1. hydroxylated monoclinic ZrO2(-111), with 4.5 bridging OH per nm², surface Zr atom (bonded to 6 O, and to Cl of the adsorbate; 1.5 Å below the adsorbate-free surface's top heavy atom) beside intact adsorbed SiH2Cl2, coverage 0.75 per nm²: PBEsol ΔSCF on r²SCAN+rVV10 geometries (remark: its lab check passed, but had no case like this; its calibration, in a metal, may not carry over; at best metastable, as a reacted form is lower; a bond of the surface opens; less sure for a transition metal in a compound) binding energy Eb of the zirconium 3d5/2 level with respect to the vacuum level of the surface without adsorbates (calibrated to one measured line) 185.90 eV
2. gaseous Mo(OSiH2OSiH2N(CH3)2)(N(CH3)2)3: ωB97X-D3(BJ) net dipole moment 3.43 D
3. Al at the Si site near the Si3N4-on-Al0.25Ga0.75N polar-face interfaces, 2.6 Å deep in a-Si3N4 beyond interface no. 1 (metal-polar Al0.25Ga0.75N(0001)), site bound to 4 N: DFT-HSE06 (remark: one site in one model; a metastable level; the glass itself may hold the carrier; the defect moves or rebonds away from this site; this method missed its lab check) trap energy ET − Ev in Al0.25Ga0.75N band-edge reference, vertical transition 0 → -1 1.89 eV, structural relaxation energy after vertical charging, q = 0 to q = -1 0.94 eV, ΔQ between the relaxed geometries of charge states 0 and -1 1.7 amu^½ Å
4. ZnO(10-10) (wurtzite), fluorinated, 11.9 F per square nanometre, surface Zn atom (bonded to O and 2 F, and to 2 F of the adsorbate; 2.7 Å below the adsorbate-free surface's top heavy atom) beside reacted WF6 (split into F5W (on O and Zn) and F (on Zn)), adsorbate coverage of 0.75 per nm²: r²SCAN on r²SCAN+rVV10 geometries (remark: the surface is metastable, as it has a lower form; other products may be lower) net Bader charge of the zinc atom in the ground state 1.44 e, final-state partial charge on Zn from Bader analysis, including the charge of the core hole 2.05 e
5. amorphous In-Ga-Zn-O (In:Ga:Zn = 1:4:1), Ga atom (with a share of the trapped electrons; neighbours O at 1.92, 2.01, 2.04 and 2.11 Å; nearest metal Zn at 2.73 Å; 1.56 Å from the defect) at an O vacancy (charge 0; the missing O was bonded to 2 Ga and 1 Zn; nearest metals Ga at 1.6 Å, Zn at 1.7 Å, Ga at 2.2 Å, Ga at 2.6 Å and In at 3.3 Å): DFT-r2SCAN (remark: not checked against measurements; a learned potential made the glass; with the core hole its sign may differ) ΔEB(Ga 1s, initial state) with respect to the pristine-film Ga average -0.06 eV, initial-state ΔBE(Ga 1s) vs. the same atom without the defect 0.16 eV
6. a-Ta2O5 (4.7 OH/nm²), surface O atom (bonded to 2 Ta; 2.0 Å below the adsorbate-free surface's top heavy atom) beside the adsorbed product of the step O-H* + O-AlMe2* → (O)2AlMe* + CH4 (earlier: AlMe3 monomer binds at O-H and loses Me as CH4), adsorbate coverage of 0.79 per nm²: HSE06 ΔSCF on r²SCAN+rVV10 geometries (remark: its lab check passed, but had no case like this; one small patch, and a learned potential made the glass; the surface is metastable, as it has a lower form; the product may have lower forms) binding energy Eb of the oxygen 1s level with respect to the vacuum level of the surface without adsorbates (calibrated to one measured line) 534.93 eV, ΔBE(O 1s) vs. the substrate peak -0.38 eV
7. HfO2 (Pca21, #29), O-O pair (O_{i}–O_{i}), charge -4, at a 3-fold site of O, C1 symmetry, local vibrational mode: the only one found about its light atoms: DFT-r2SCAN (remark: may lie within the host's longitudinal optical band) squared amplitude of the normalized mass-weighted eigenvector on one O atom at a distance of 2.31 Å from the defect O 0.03
8. P on Si's site with added H near the interface of HfO2/SiO2 on Si(001), 2.1 Å into the Si from interface 1, the upper (001) face of Si against SiO2: DFT-HSE06 (remark: one site in one model) total spin magnetisation in charge state +2 0.00 μB